α-Al2O3 in R-3c, Y on Al's site, neutral; PBEsol; Y self-force constant along the softest principal axis: 16.1 eV/Å²; on-site IFC of Y (intermediate axis): 30.9 eV/Å²; maximum principal value of the onsite force-constant tensor Φii of the yttrium atom: 30.9 eV/Å²
aluminum nitride, Y incorporated on the Al sublattice, uncharged; r²SCAN; Y self-force constant along the softest principal axis: 20.1 eV/Å²; on-site IFC of Y (intermediate axis): 24.6 eV/Å²; maximum principal value of the onsite force-constant tensor Φii of the yttrium atom: 24.6 eV/Å²